willemite-II Si3N4 in I-43d, +1% biaxial strain in the (001) plane by GGA-PBEsol => energy relative to the unstrained cell 2.069 meV/atom, mean in-plane stress, positive in tension 3.583 GPa
CuPt-ordered In2PAs in R3m, -2% biaxial strain in the (0001) plane by GFN1-xTB (tight binding) => energy relative to the unstrained cell 6.903 meV/atom, mean in-plane stress, positive in tension -2.042 GPa
MgZnO2 in P-4m2, +1.5% biaxial strain in the (001) plane, other dimensions held by r²SCAN => energy relative to the unstrained cell 4.719 meV/atom, mean in-plane stress, positive in tension 4.136 GPa
ZrTi₂VC₄ in Pmmm, -2.4% biaxial strain in the (001) plane by GFN1-xTB (tight binding) => energy relative to the unstrained cell 17.46 meV/atom, mean in-plane stress, positive in tension -12.35 GPa
Sn₄S₅Se₃ in Cm, -1.5% biaxial strain in the (001) plane, other dimensions held by PET-OMat-S (machine-learned potential) => energy relative to the unstrained cell 3.395 meV/atom, mean in-plane stress, positive in tension -1.491 GPa
cubic BaTiO₃ in Pm3̄m, -0.8% biaxial strain in the (001) plane by r²SCAN => energy relative to the unstrained cell 1.811 meV/atom, mean in-plane stress, positive in tension -2.895 GPa
PdAg₂Cu₃Sn₂ in Pm, +1.5% shear strain between [010] and [001] by PET-OMAD-S (machine-learned potential) => energy relative to the unstrained cell 0.485 meV/atom, shear stress 0.648 GPa
InGaAl₂O₆ in R3, +1.5% biaxial strain in the (0001) plane by SevenNet-0 (machine-learned potential) => energy relative to the unstrained cell 5.859 meV/atom, mean in-plane stress, positive in tension 6.042 GPa
A-type Gd₂O₃, -2% uniaxial strain along [11-20] by rigid-ion Morse (force field) => energy relative to the unstrained cell -2.967 meV/atom, uniaxial stress, positive in tension 3.004 GPa
Sr₂Ag₅Zn₅ in P6mm, +1.5% biaxial strain in the (0001) plane, other dimensions held by PET-OMat-S (machine-learned potential) => energy relative to the unstrained cell 3.404 meV/atom, mean in-plane stress, positive in tension 1.675 GPa
TiO₂ in Pnma, +2.25% shear strain between [100] and [001] by GGA-PBEsol => energy relative to the unstrained cell 0.598 meV/atom, shear stress 0.533 GPa
InAl₄N₅ in R3̄m, -1.5% biaxial strain in the (0001) plane by SevenNet-l3i5 (machine-learned potential) => energy relative to the unstrained cell 7.813 meV/atom, mean in-plane stress, positive in tension -9.200 GPa
Sb₄S₃Se₃, atomically thin sheet, -1% biaxial strain in its plane by GGA-PBEsol => energy relative to the unstrained cell 1.145 meV/atom, mean in-plane stress, positive in tension -0.501 N/m
SrPbTiSnO₆ in R3m, +1.5% uniaxial strain along [0001] by GGA-PBE => energy relative to the unstrained cell 1.579 meV/atom, uniaxial stress, positive in tension 2.794 GPa
cubic AlN in F4̄3m, +1.6% biaxial strain in the (110) plane, other dimensions held by GGA-PBE => energy relative to the unstrained cell 7.885 meV/atom, mean in-plane stress, positive in tension 7.340 GPa
α-GaN, -1.2% uniaxial strain along [1-100] by GGA-PBEsol => energy relative to the unstrained cell 1.546 meV/atom, uniaxial stress, positive in tension -3.532 GPa